{"formula": "ScRh₃Ge₂", "sg": "Imma", "case": "temperature: 1600", "xc": "PET-MAD, by heating in classical dynamics", "transition temperature T_tr for the first symmetry change of the mean structure (uMLIP molecular dynamics) [K]": 450}